Calculated properties

Formula	Space group	Case	Functional	Remark	E_strained − E_unstrained [meV per atom]
WSnO4	P4/mmm	+1.2% biaxial strain in the (110) plane	DFT (PBE)	doubtful	4.556